Simulation summary

Calculations on orthorhombic sodium praseodymium manganese oxide (NaPrMn2O6) (Imm2, no. 44) with r2SCAN yield a mass density of 5.89 g/cm3 and an energy relative to competing phases of 6 meV per atom.

Calculations on tetragonal Zr3Nb6Ga intermetallic (P4/mmm, no. 123) with PBE yield a mass density of 7.75 g/cm3, a cohesive energy of 6.39 eV per atom and a total DOS at the Fermi energy of 1.44 per eV per atom.

With r2SCAN+rVV10, we obtain for TlHg2SbTe4 (C2) a mass density of 7.55 g/cm3, an energy relative to competing phases of 27 meV per atom and a cohesive energy of 2.26 eV per atom.

With r2SCAN+D4, we obtain for triclinic C4H2NBr2 (P-1, no. 2) (no spin) a mass density of 2.52 g/cm3.

Calculations on Fe7NiRh (R3) with r2SCAN yield a mass density of 8.47 g/cm3, an energy relative to competing phases of 41 meV per atom, a cohesive energy of 4.81 eV per atom and a total DOS at the Fermi energy of 0.56 per eV per atom.

With r2SCAN, we obtain for monoclinic CsNi(SeH)Se (P21/m, no. 11) a mass density of 4.27 g/cm3, an energy relative to competing phases of 74 meV per atom and a cohesive energy of 3.14 eV per atom.

Calculations on beta-Li3PO4 (Pmn21, no. 31) with r2SCAN yield a mass density of 2.50 g/cm3, an energy relative to competing phases of -152 meV per atom and a cohesive energy of 5.01 eV per atom. In the lab, it shows a density of 2.46 g/cm³ (lithiophosphate, measured specific gravity).

Calculations on ThCr2Si2-type HoIr2Si2 with r2SCAN yield a mass density of 12.38 g/cm3, an energy relative to competing phases of -108 meV per atom and a total DOS at the Fermi energy of 0.35 per eV per atom.

Calculations on tetragonal SiO2 (I-4m2, no. 119) with PBE yield a mass density of 1.56 g/cm3, an energy relative to competing phases of 26 meV per atom and a cohesive energy of 6.36 eV per atom. When SiO2 (cristobalite) is measured, the cohesive energy is 1845 kJ/mol. When SiO2 (hexagonal quartz-like) is measured, the density is 2.65 g/cm³.